DFT results

compound  symmetry  system  functional  remark  result
Na2CdBr3Cl  Amm2, orthorhombic  -  PET-OMAD-S (machine-learned potential)  -  incompressibility 15 GPa
SrCaTi2O6  I-42m, tetragonal  -  rigid-ion Morse (force field)  -  average volume per atom 11.7 Å3/atom
Sc2BiSbSe6  Cm, monoclinic  -  rev-vdW-DF2  -  effective mass of electrons 0.54 mₑ
trigonal Na3InCl6  P-31c  (0001) surface, 18.5 Å film  DFT-PBEsol  -  electron affinity χ 4.58 eV
SiC2N4  Pn-3m, cubic  silver substitutional on silicon (Ag_Si), 1 in 4  DFT-r2SCAN  -  ΔE_sub 7.67 eV
Al2WO6  P-31m, trigonal  (11-20) facet, 9.5 Å film  HLE17  -  electron affinity χ 6.65 eV
BaLaNO  Pmc21, orthorhombic  neutral fluorine at an interstitial site (F_i), 32-atom cell  DFT-r2SCAN  doubtful  net spin magnetization integrated over the cell 0.993 μ_B
Pt3Ag2  I4/mmm, tetragonal  (001) facet, 10.1 Å film  DFT (LDA)  -  WF 4.84 eV